Simulation summary

| formula | case | theory | remark | QTAIM charge of the attacked Si center [e] | Bader charge on the leaving C atom [e] | Bader charge on the F atom of the molecule [e] | Bader charge on the transferred H atom [e] |
|---|---|---|---|---|---|---|---|
| amorphous hydrogenated silicon carbonitride (a-SiCN:H) containing 39 at.% hydrogen (Si36N22C28H54 model) | reaction Si-C + HF → Si-F + H-C of one molecule with one Si-C bond, at one 1.91 Å bond picked as typical, with the attacked Si bonded to 1 N and 3 C, and the leaving C to 4 Si at angles of 99°, 102° and 108° to the bond, in the product | r2SCAN+rVV10 | the glass is a bond-switching model | 2.97 | -2.12 | -0.87 | 0.05 |